Computed values

## SnMoS2Se2 (space group No. 156), (0001) biaxial strain, ε∥ = +1.5%, ε⊥ = 0
LDA results
electronic density of states near the Fermi level (within about 0.4 eV): 0.220 states/eV per atom

## ordered CdSe0.5Te0.5 (space group No. 115), +1% (001) biaxial strain
GGA-PBEsol results
out-of-plane strain normal to (001): -1.448 %

## ordered Ge0.75Si0.25 (space group No. 115), +1% strain applied along the [001] axis
GGA-PBE results
a: 4.002 Å
unit-cell parameter c: 5.726 Å
volumetric mass density: 4.453 g/cc
mean nearest-neighbour (NN) spacing: 2.450 Å
shortest Si–X distance (X in the first shell): 2.439 Å
longest Si–neighbour distance in the first coordination sphere: 2.439 Å

## Pb2HfSnO6 (space group No. 123)
LDA results
calculated VBM–CBM gap: 2.38 eV

## Pb2ZnN2 (space group I4/mmm)
GGA-PBEsol results
ΔHf: 0.50 eV/atom

## Pb7S5Te2 (space group No. 12), -0.75% strain applied along the [010] axis
GGA-PBEsol results
longest S–neighbour distance in the first coordination sphere: 3.079 Å
avg. transverse strain εT: 0.243 %

## HfVN2 (space group P-6m2)
GGA-PBEsol results
average volume per atom: 9.9 Å³ per atom

## LaY3N4 (space group Cmmm), -2% biaxial strain in the (001) plane
GGA-PBE results
calculated VBM–CBM gap: 0.00 eV

## InGa5SbAs5 (space group No. 156), (0001) biaxial strain, ε∥ = +2%, ε⊥ = 0
PET-MAD-S 1.6+D3(BJ) (machine-learned potential) results
strain energy per atom: 8.693 meV atom⁻¹
average in-plane stress (tensile positive): 2.745 GPa

## Se (space group P3121)
LDA results
remark: without LO-TO splitting
highest optical phonon frequency at Γ: 198 cm^-1
experiment: Se (trigonal selenium, P3121): highest zone-centre phonon = 237 cm⁻¹ (single crystal, A1, Raman)

## HfZrN2 (space group Pmmn)
PET-MAD-S 1.6 (machine-learned potential) results
relative energy vs. P-6m2 ordering: 0.405 meV atom⁻¹

## AlB2N3 (space group No. 193)
HSE results
calculated VBM–CBM gap: 4.26 eV